1. Ta₄W₃ (Cm, No. 8): PET-OMAD-S (machine-learned potential) lowest optical phonon at the zone centre (negative if imaginary) 98.39 cm⁻¹